## ordered Cs0.5K0.5AgTe (#164)
revPBE0+SOC results
calculated E_g: 2.07 eV

## MnPSe (#31)
HSE06 results
calculated E_g: 0.74 eV

## ordered BeTe0.75Se0.25 (#38)
r²SCAN+D3(BJ) results
calculated E_g: 2.14 eV

## Lu2BiAsO8 (#5), +2.4% biaxial (001) strain at constant perpendicular cell length
HSE06 results
calculated E_g: 2.85 eV

## InAl5P6 (#21), in the unit cell of InAl5As6
HSE06 results
calculated E_g: 2.48 eV

## Al4NAs2Sb (I-42m), at 0.5 GPa
PBEsol results
calculated E_g: 0.64 eV

## Sr2H4SeS3 (#8), uniaxial strain ε = -3% along [001]
HSE06+D3(BJ) results
calculated E_g: 4.08 eV

## AuNi2 (#139)
HSE06 results
remark: doubtful: the cell isn't fully relaxed
calculated E_g: 0.00 eV